Within DFT (PBEsol), NbCoPb intermetallic in F4̄3m ((110) plane strained biaxially by +3%) (remark: without LO-TO splitting) is found to have a maximum zone-center phonon frequency (no LO-TO splitting) of 236 cm⁻¹.
In experiments on GaP (F-43m), the Poisson's ratio is 0.31 (single crystal), the Knoop hardness is 9.45 GPa (25 g load, varies by ±1550 MPa with indenter orientation), the longitudinal speed of sound is 6.32 km/s (298 K), the transverse speed of sound is 3.75 km/s and the Debye temperature is 456 K (zincblende). Within DFT (PBEsol), gallium(III) phosphide is found to have a Poisson's ratio νH in the Hill approximation of 0.242, an empirical Vickers hardness estimate of 7.956 GPa, a polycrystalline P-wave velocity of 6.104 km/s, a transverse elastic wave velocity in the polycrystal of 3.561 km/s and a Debye temperature from elastic constants of 432.3 K.